At the r2SCAN-D4 level, [Zn(2-aminopyrazine)(pyrazine)(SiF<sub>6</sub>)] shows a Xe binding energy of 29.9 kJ/mol.

At the HSE06 defect and phase energies in mass-action equilibrium level, GaSe doped to 10^17.3 atoms/cm³ with cadmium and to 10^20.7 atoms/cm³ with tellurium (grown at 900 °C, anion share 0.8) shows a log10 dopant solubility [cm^-3] of 17.74 and a dopant supersaturation of -0.112 eV.